formula	space group	method	relative volume change on filling with lithium [%]	average open-circuit voltage (OCV) for Li insertion [V]	decomposition energy after filling with lithium (negative if stable) [meV/atom]	number of Li atoms inserted per formula unit	average binding energy per Li atom in the voids [eV]
2H-BaNiO3	P63/mmc	r2SCAN+U	9.1	2.09	58	1	2.09